Compound	Space group	System	Method	Remark	Result
GaAl$_4$As$_4$Bi	R3m, #160	-	MACE-MPA-0 (machine-learned potential)	-	lowest optical phonon at the zone centre (negative if imaginary) 34.44 cm⁻¹
SnZnO$_2$	P4mm, #99	-	rev-vdW-DF2	-	elastic constant C11 92.06 GPa; elastic constant C12 84.70 GPa; elastic constant C13 7.76 GPa; elastic constant C33 17.06 GPa; elastic constant C44 -4.77 GPa
InCu$_3$O$_2$	Cmme, #67	-	r2SCAN+D4	-	density of states within about 0.4 eV of the Fermi level 0.212 states/eV per atom
cubic CsO$_4$Cl	-	+3.6% biaxial strain in the (111) plane, other dimensions held	SevenNet-l3i5 (machine-learned potential)	without LO-TO splitting	highest zone-center phonon frequency 998 cm-1